Simulation summary

According to r²SCAN+D3(BJ), V6Te3Se (Amm2) has a crystal density of 6.923 g/cm3, an average nearest-neighbor distance ⟨dNN⟩ of 2.628 Å, a length of lattice vector a of 4.572 Å, a cell length b of 4.571 Å, a length of lattice vector c of 17.61 Å and an average distance d_avg from Te to the 5 nearest atoms of 2.763 Å.
According to r2SCAN, Ni6Au2Sn9Pb3 (Pm) has a crystal density of 9.843 g/cm3, an average nearest-neighbor distance ⟨dNN⟩ of 2.661 Å, a length of lattice vector a of 7.512 Å, a cell length b of 4.310 Å, a length of lattice vector c of 12.93 Å and a lattice angle β of the conventional cell of 100.9 °.
At the PBEsol level, RbTlIn2ICl3 (Pm) shows a crystal density of 4.452 g/cm3, an average nearest-neighbor distance ⟨dNN⟩ of 3.016 Å, a length of lattice vector a of 8.063 Å, a cell length b of 4.541 Å, a length of lattice vector c of 8.103 Å and a lattice angle β of the conventional cell of 108.8 °.
According to r2SCAN, NbMo2C3 (P-62c, hexagonal) has a crystal density of 8.275 g/cm3, an average nearest-neighbor distance ⟨dNN⟩ of 2.209 Å, a length of lattice vector a of 5.117 Å, a length of lattice vector c of 5.678 Å, an average distance d_avg from Mo to the 6 nearest atoms of 2.214 Å and an average distance d_avg from Nb to the 6 nearest atoms of 2.229 Å.
At the r2SCAN level, La3YSi4 (Amm2, orthorhombic) shows a crystal density of 5.149 g/cm3, an average nearest-neighbor distance ⟨dNN⟩ of 2.798 Å, a length of lattice vector a of 6.552 Å, a cell length b of 4.495 Å, a length of lattice vector c of 13.53 Å and an average distance d_avg from La to the 6 nearest atoms of 3.167 Å.
According to r2SCAN, ScPt5 (P6/mmm) has a crystal density of 16.08 g/cm3, an average nearest-neighbor distance ⟨dNN⟩ of 2.705 Å, a length of lattice vector a of 5.220 Å, a length of lattice vector c of 4.466 Å and an average distance d_avg from Pt to the 6 nearest atoms of 2.660 Å.
At the r²SCAN+D3(BJ) level, W4ReS9Te (Cm, monoclinic) shows a crystal density of 7.824 g/cm3, an average nearest-neighbor distance ⟨dNN⟩ of 2.416 Å, a length of lattice vector a of 18.09 Å, a cell length b of 3.232 Å, a length of lattice vector c of 9.737 Å and a lattice angle β of the conventional cell of 94.04 °.
At the r2SCAN level, La8Pt2Se2TeS3 (C2/m, monoclinic) shows a crystal density of 6.940 g/cm3, an average nearest-neighbor distance ⟨dNN⟩ of 2.968 Å, a length of lattice vector a of 14.99 Å, a cell length b of 8.470 Å, a length of lattice vector c of 8.639 Å and a lattice angle β of the conventional cell of 124.8 °.
According to r²SCAN+rVV10, HfMo2Ti2S5Se5 (Cm, monoclinic) has a crystal density of 5.334 g/cm3, an average nearest-neighbor distance ⟨dNN⟩ of 2.473 Å, a length of lattice vector a of 13.67 Å, a cell length b of 3.451 Å, a length of lattice vector c of 13.48 Å and a lattice angle β of the conventional cell of 90.06 °.
According to r2SCAN, Mg2ZrAgAuGa2 (P2/m, monoclinic) has a crystal density of 7.323 g/cm3, an average nearest-neighbor distance ⟨dNN⟩ of 2.687 Å, a length of lattice vector a of 7.615 Å, a cell length b of 4.391 Å, a length of lattice vector c of 8.325 Å and a lattice angle β of the conventional cell of 107.9 °.
According to HSE06, CsRbAg6Se4 (Cm) has a crystal density of 6.188 g/cm3, an average nearest-neighbor distance ⟨dNN⟩ of 2.788 Å, a length of lattice vector a of 16.87 Å, a cell length b of 4.462 Å, a length of lattice vector c of 9.189 Å and a lattice angle β of the conventional cell of 113.5 °.
At the HSE06 level, Hf3ZrNi4Ga2Bi2 (C2, monoclinic) shows a crystal density of 10.81 g/cm3, an average nearest-neighbor distance ⟨dNN⟩ of 2.545 Å, a length of lattice vector a of 8.517 Å, a cell length b of 12.01 Å, a length of lattice vector c of 6.023 Å and a lattice angle β of the conventional cell of 135.0 °.
According to r2SCAN, Sc5BiSb3Te (Cm) has a crystal density of 5.949 g/cm3, an average nearest-neighbor distance ⟨dNN⟩ of 2.925 Å, a length of lattice vector a of 13.22 Å, a cell length b of 5.914 Å, a length of lattice vector c of 9.351 Å and a lattice angle β of the conventional cell of 135.0 °.
According to HSE06, BeCd3Te4 (P-43m, cubic) has a crystal density of 5.628 g/cm3, an average nearest-neighbor distance ⟨dNN⟩ of 2.616 Å, a length of lattice vector a of 6.323 Å and an average Te nearest-neighbor distance of 2.487 Å.
According to r2SCAN, MoWS3 (Pm, monoclinic) has a crystal density of 7.466 g/cm3, an average nearest-neighbor distance ⟨dNN⟩ of 2.388 Å, a length of lattice vector a of 6.133 Å, a cell length b of 3.222 Å, a length of lattice vector c of 8.680 Å and a lattice angle β of the conventional cell of 102.8 °.
At the PBEsol level, BaFeCuGa5 (C2/m, monoclinic) shows a crystal density of 6.925 g/cm3, an average nearest-neighbor distance ⟨dNN⟩ of 2.498 Å, a length of lattice vector a of 10.92 Å, a cell length b of 6.991 Å, a length of lattice vector c of 8.221 Å and a lattice angle β of the conventional cell of 112.3 °.